Computed values

HSE06 gives Ti₂GaGe₃(110) surface in Amm2 (7.7 Å film) a work function of 4.29 eV.

HSE06 predicts that BaPt₂Zn₄(100) surface in P4₂/mnm (3.9 Å film) has a work function of 4.03 eV.

r2SCAN predicts that a slab cut parallel to the (001) plane of Ca₂PtAs₂ (about 10 Å thick (on the ordered crystal's own axes), with Bi for the outermost As) has a work function of 4.60 eV.

mBEEF predicts that TaGeSb(100) surface in P4/nmm (11.1 Å film) has a work function of 4.52 eV.

r2SCAN predicts that HfPd₅In₄(101) surface in P4/mmm (9.7 Å film) has a work function of 4.49 eV.

r2SCAN+rVV10 gives a freestanding sheet of ZrVTe₄ in P2/m (1 layer) a work function of 5.23 eV.

HISS predicts that Sr₂Cu(101) surface in I4/mcm (10.3 Å film) (remark: doubtful: the cells may differ in a second way, such as a distortion that only some of them made, so their differences needn't come from the stated change) has a work function of 2.55 eV.

N12 predicts that a slab cut parallel to the (101) plane of LaPd₄In₂ (about 9 Å thick (on the ordered crystal's own axes)) has a work function of 4.06 eV.

PBEsol gives Bi₃Se₃O(0001) surface in P6₃/m (15.1 Å film) a work function of 3.53 eV.

HSEsol predicts that a slab cut parallel to the (110) plane of Pd₅Sn (about 9 Å thick ({111} on the underlying cubic axes), with Cu for the outermost Pd) has a work function of 4.68 eV.

PBEsol gives BaPdIn(010) surface in C2/m (7.1 Å film) a work function of 3.00 eV.

BEEF-vdW gives CaZnPtGe₂(100) surface in I4̄m2 (4.2 Å film) a work function of 3.84 eV.

r2SCAN predicts that ZrTi₂Ru₃(110) surface in P4/mmm (8.8 Å film) has a work function of 4.45 eV.

HSE06 predicts that the (100) surface of LaIrGeN in P4/nmm (10.1 Å film) has a work function of 3.23 eV.

HSE06 gives La₂AlSi(010) surface in Amm2 (11.2 Å film) a work function of 3.13 eV.

r2SCAN predicts that MnFe₃Co(010) surface in Cm (3.9 Å film) has a work function of 4.57 eV.

r2SCAN predicts that the (10-10) surface of Zr2Pd4ZnAl in P-3m1 (7.4 Å film) has a work function of 3.86 eV.

v2-sregTM predicts that a slab cut parallel to the (100) plane of CaFeC (about 12 Å thick (on the ordered crystal's own axes), with Cd for the outermost Ca) has a work function of 4.35 eV.

PBEsol+SOC predicts that the (110) surface of RhPtNi2 in P4mm (3.8 Å film) has a work function of 5.37 eV.

r2SCAN gives VSn₂(0001) surface in P6₄22 (9.7 Å film) (remark: doubtful) a work function of 4.24 eV.

HSE06 gives Sc₃AgIn₂(110) surface in P4/mmm (7.1 Å film) a work function of 3.88 eV.

PBEsol predicts that LiMoOsAl(110) surface in F4̄3m (6.4 Å film) has a work function of 4.15 eV.

HSE06 gives Al₂C(112̄0) surface in P3̄m1 (4.6 Å film) a work function of 4.86 eV.

LDA gives Cu₂HgGeS₂Se₂(110) surface in Fmm2 (8.4 Å film) a work function of 5.54 eV.

BLYP gives Ni₇In₃(010) surface in C2/m (3.8 Å film) (remark: doubtful) a work function of 4.02 eV.

HSE06 gives the (11-20) surface of MgTi2C in R-3m (7.7 Å film) a work function of 3.40 eV.

PBEsol gives Au₃In₃BiSb₂(112̄0) surface in P3m1 (6.9 Å film) a work function of 4.29 eV.

PBEsol predicts that Ba₃Zn₄Ge₂(010) surface in C2/m (4.4 Å film) has a work function of 2.77 eV.

r2SCAN predicts that a slab cut parallel to the (112̄0) plane of BaGeAs (about 9 Å thick, with Al for the outermost As) has a work function of 3.23 eV.

r2SCAN predicts that the (10-10) surface of Sc4PdNi2Zn in R-3m (3.9 Å film) has a work function of 2.97 eV.

HSE06 predicts that Pd₈AuSn₂(010) surface in Immm (10.8 Å film) has a work function of 4.79 eV.

r2SCAN+SOC gives La₃ZnIn₂(101̄0) surface in P3̄m1 (9.4 Å film) a work function of 3.13 eV.